InGaAl4P2Sb4 (Cm) was studied in optB86b-vdW (remark: doubtful: it includes the strain energy of another functional's geometry), where its alloy formation enthalpy from the Imm2 parent compounds GaAl2PSb2 and InAl2PSb2 equals 0.828 meV atom⁻¹.